1. WMoNbZr₃N₆ (Cm): r²SCAN mean distance from Mo to its 6 nearest neighbours 2.276 Å, mean distance from W to its 6 nearest neighbours 2.306 Å
2. NbMoW2Se8 (Pmm2): r2SCAN+D3(BJ) mean distance from Mo to its 6 nearest neighbours 2.535 Å
3. WMoIr₂O₁₀ (Cm): GGA-PBEsol mean distance from Mo to its 6 nearest neighbours 1.932 Å, mean distance from W to its 6 nearest neighbours 1.930 Å
4. WMoZr₂O₁₀ (Cm): GGA-PBEsol mean distance from Mo to its 6 nearest neighbours 1.917 Å, mean distance from W to its 6 nearest neighbours 1.921 Å
5. MoNb₃S₃Se₂Te₃ (Pm): PBE+D3(BJ) mean distance from Mo to its 6 nearest neighbours 2.542 Å, mean distance from Nb to its 6 nearest neighbours 2.632 Å
6. WMo₂Se₃Te₃ (Cm): r2SCAN+D3(BJ) mean distance from Mo to its 6 nearest neighbours 2.626 Å, mean distance from W to its 6 nearest neighbours 2.624 Å
7. NbMo2WSe8 (Pmm2): r2SCAN+D3(BJ) mean distance from Mo to its 6 nearest neighbours 2.536 Å
8. MoRe₃S₃Se₂Te₃ (Cm): PBE+D3(BJ) mean distance from Mo to its 6 nearest neighbours 2.517 Å, mean distance from Re to its 6 nearest neighbours 2.572 Å
9. CoFeMoCr₃B₄ (Pm): GGA-PBE mean distance from Mo to its 6 nearest neighbours 2.287 Å, mean distance from Cr to its 6 nearest neighbours 2.214 Å
10. MoReTa₂S₈ (Cm): PBE+D3(BJ) mean distance from Mo to its 6 nearest neighbours 2.413 Å, mean distance from Re to its 6 nearest neighbours 2.397 Å